DFT results

Task: estimate the r2SCAN+rVV10 with HSE06 band edges result for a VS$_2$ contact to ML MoSSe (S side down) (remark: this method failed a lab check: a barrier's change between two contacts, against spectra).
Answer: Φ$_{Bn}$ 1.11 eV and Φ$_{Bp}$ 0.839 eV

Q: What does r2SCAN+rVV10 with HSE06 band edges give for an Au(111) [Fm$\bar{3}$m] contact to C(110) [Fd$\bar{3}$m], lattice match 2 (remark: this method failed a lab check: a barrier's change between two metals on one substrate)?
A: The Φ$_{Bn}$ is 3.76 eV and the Φ$_{Bp}$ is 1.54 eV.
In experiments on Au on C (diamond), the Schottky barrier for holes is 1.71 eV (300 K).

Task: estimate the r2SCAN+rVV10 with HSE06 band edges result for a TiSe$_2$ contact to ML SnSe (remark: this method failed a lab check: a barrier's change between two contacts, against spectra).
Answer: Φ$_{Bn}$ 1.53 eV and Φ$_{Bp}$ 0.0189 eV

Task: estimate the r2SCAN+rVV10 with HSE06 band edges result for a film of Nb(110) on rhombohedral perovskite-structured LaAlO$_3$(10$\bar{1}$0).
Answer: Φ$_{Bn}$ 1.30 eV